TaCo3Al2 (No. 123) / MACE-MPA-0 (machine-learned potential) / volume 12.5 Å³/atom
KBaSb (No. 216), (110) slab, 17.3 Å thin film / hybrid DFT (HSE06) / mean distance to the nearest neighbour 3.501 Å / distance between the film's outermost nuclei 15.09 Å / shortest distance between two atoms 3.409 Å
Sn5Si2Ge7 (R3m), neutral H interstitial, 42-atom cell / DFT (r2SCAN) / density of states within about 0.4 eV of the Fermi level 0.127 states/eV per atom
CaV3Sb4 (Fmmm), Ge substituting for Sb (6-fold site), 1 in 16 / DFT (PBEsol) / density of states within about 0.4 eV of the Fermi level 0.710 states/eV per atom
Ca2AlGeAs (No. 11), (010) slab, 4.2 Å thin film / DFT (PBEsol) / electron affinity 3.14 eV
LaAuAs (No. 156), (11-20) slab, 4.4 Å thin film / HISS / calculated band gap 0.00 eV
BaPt2Ga2 (P4/nmm) / MACE-MPA-0 (machine-learned potential) / shear modulus (Hill average) 16.24 GPa / Young's modulus (Hill average) 45.52 GPa / elastic constant C11 115.3 GPa / elastic constant C12 40.64 GPa / elastic constant C13 70.44 GPa / elastic constant C33 106.6 GPa
Fe8Ga (No. 139), neutral V_Fe (8-fold site), supercell of 27 atoms / DFT (PBEsol) / density of states within about 0.4 eV of the Fermi level 1.030 states/eV per atom / spin polarisation near the Fermi level 1.65 % / net spin moment of the cell 48.58 μB / largest spin moment on one atom 2.409 μB
TiTa4NbC6 (No. 156) / MS-B86bl / density of states within about 0.4 eV of the Fermi level 0.315 states/eV per atom
β-Ge3N4 (P63/m), Mg substituting for Ge, 1 in 12 / Hartree-Fock (remark: doubtful: the cell isn't fully relaxed) / net spin moment of the cell 2 μB / largest spin moment on one atom 0.772 μB
Be17Hf2 (R-3m), Ti substituting for Hf, 1 in 4 / r²SCAN+SOC / density of states within about 0.4 eV of the Fermi level 0.158 states/eV per atom
Y2PdSe (No. 166), (11-20) slab, 3.9 Å thin film / TM (remark: doubtful: it includes the strain energy of another functional's geometry) / surface energy 1.12 J/m2
A15 Ti3Ir (Pm-3n), Bi substituting for Ti, 1 in 24 / DFT (PBEsol) / density of states within about 0.4 eV of the Fermi level 1.238 states/eV per atom
Ta4Mo, (001)-oriented film, approximately 8 Å thick, {100} in cubic notation, with zirconium replacing the outermost tantalum / rVV10 / magnetic moment 0.06 μB/atom
Fe2NiGa (I4/mmm), (100) surface, 3.5 Å film / DFT (PBEsol) / mean distance to the nearest neighbour 2.384 Å / distance between the film's outermost nuclei 2.091 Å / shortest distance between two atoms 2.336 Å
rhombohedral KNbO3 / DFT-LDA / hole mass (harmonic mean over directions) 1.662 m_e